| Formula | Case | Functional | Remark | Log10 of the rate constant of crossing the barrier in s⁻¹ (from the adsorbed state, 800 °C) |
|---|---|---|---|---|
| Si(111) covered with adsorbed hydrogen | reaction SiHCl3(g) + H* → SiHCl2* + HCl(g) (exchange with a surface group; the two bonds swap partners) at a surface Si atom, 1.15 nm² cell | transition-state theory on HSE06-D3(BJ)//r²SCAN+rVV10 with a CCSD(T) cluster correction | not checked against measurements | 0.9 |